DFT results

OH-terminated amorphous SiO₂ (4.1 OH nm⁻²), reaction O-H* + Ti(NMe2)4 → O-Ti(NMe2)3* + HNMe2 (Ti(NMe2)4 = tetrakis(dimethylamido)titanium) at a full inhibitor layer of acetic acid (bound by AcOH + OH* → C2H3O2* + H2O; 3.4 per nm²), less one molecule per cell,, at a gas pressure of 10 Pa, in a 1.45 nm² simulation cell | transition-state theory on HSE06-D3(BJ)//r2SCAN+rVV10 (remark: not checked against measurements; from a constrained structure, not a true saddle; one patch of a glass that a learned potential made; the separated products may be too high; the slab has a lower form; with estimated vibrations) | base-10 logarithm of the per-site net rate in s⁻¹ at 150 °C, assuming no competing reactions 2.3 | base-10 logarithm of the per-site net rate in s⁻¹ at 250 °C, assuming no competing reactions 0.9 | base-10 logarithm of the per-site net rate in s⁻¹ at 350 °C, assuming no competing reactions -0.1
amorphous Si₃N₄ with 4.3 NH₂ and 4.3 NH per 100 Å² of surface, reaction C2H3O2* + H* → CH4 + CO2* at a full inhibitor layer of acetic acid (bound by AcOH + NH2* → C2H3O2* + NH3; 4.3 per nm²), 1.16 nm² supercell | transition-state theory on rev-vdW-DF2//r2SCAN+rVV10 (remark: r2SCAN+rVV10 missed its lab check on layers' densities and losses; its edge-sharing tetrahedra may be unusually reactive; one patch of a glass that a learned potential made; the loss may only thin the layer; the slab has a lower form; with estimated vibrations) | base-10 logarithm of the per-site net rate in s⁻¹ at 150 °C, assuming no competing reactions -28.1 | base-10 logarithm of the per-site net rate in s⁻¹ at 250 °C, assuming no competing reactions -20.2 | base-10 logarithm of the per-site net rate in s⁻¹ at 350 °C, assuming no competing reactions -14.8 | base-10 logarithm of the per-site net rate in s⁻¹ at 450 °C, assuming no competing reactions -10.9
clean ruthenium (0001) surface, reaction [C6H17NSi2]H* + Ru(EtCp)2 → [C6H17NSi2]Ru(EtCp)* + EtCpH (Ru(EtCp)2 = bis(ethylcyclopentadienyl)ruthenium) at a full inhibitor layer of hexamethyldisilazane (bound by SiMe3(NHSiMe3) → Si2C6H18N* + ½ H2; 1.9 per nm²), less one molecule per cell,, at a gas pressure of 10 Pa, in a 1.57 nm² simulation cell | transition-state theory on optB88-vdW//r2SCAN+rVV10 (remark: not checked against measurements; other bonds change too; the product can fall back, so it assumes a further step that takes 1 s; with estimated vibrations) | base-10 logarithm of the per-site net rate in s⁻¹ at 150 °C, assuming no competing reactions -21.2 | base-10 logarithm of the per-site net rate in s⁻¹ at 250 °C, assuming no competing reactions -17.6 | base-10 logarithm of the per-site net rate in s⁻¹ at 350 °C, assuming no competing reactions -14.6
OH-terminated amorphous Al₂O₃ (7.2 OH nm⁻²), reaction O-[C2H5]* + MoO2Cl2 → O-MoO2Cl* + [C2H5]Cl at a full inhibitor layer of iodoethane (bound by EtI + H* → C2H5* + HI; 4.5 per nm²), at a gas pressure of 10 Pa, in a 1.11 nm² simulation cell | transition-state theory on r2SCAN+rVV10 (remark: not checked against measurements; from a constrained structure, not a true saddle; one patch of a glass that a learned potential made; the slab has a lower form; with estimated vibrations) | base-10 logarithm of the per-site net rate in s⁻¹ at 250 °C, assuming no competing reactions -5.8 | base-10 logarithm of the per-site net rate in s⁻¹ at 400 °C, assuming no competing reactions -4.7 | base-10 logarithm of the per-site net rate in s⁻¹ at 550 °C, assuming no competing reactions -4.0
clean tungsten (110) surface, reaction Hf(OtBu)4 → C16H35HfO4* + H* (by C-H scission; Hf(OtBu)4 = tetrakis(tert-butoxo)hafnium) at a full inhibitor layer of butanethiol (bound by BuSH → C4H9* + S* + ½ H2; 2.7 per nm²), at a gas pressure of 10 Pa, in a 1.48 nm² simulation cell | transition-state theory on optB88-vdW//r2SCAN+rVV10 (remark: not checked against measurements; an unconfirmed saddle; assumes that the H is carried off; the inhibitors move aside, over an unknown barrier; with estimated vibrations) | base-10 logarithm of the per-site net rate in s⁻¹ at 150 °C, assuming no competing reactions -10.5 | base-10 logarithm of the per-site net rate in s⁻¹ at 250 °C, assuming no competing reactions -9.9 | base-10 logarithm of the per-site net rate in s⁻¹ at 350 °C, assuming no competing reactions -9.5